Ga2Al3Sb5 in #44 by PET-OMAD-S+D3(BJ) (machine-learned potential) -> volume 28 Å³ per atom
Ba2YTaO6 in #123 by MACE-MPA-0+D3(BJ) (machine-learned potential) (remark: without LO-TO splitting) -> highest zone-center phonon frequency 789 cm⁻¹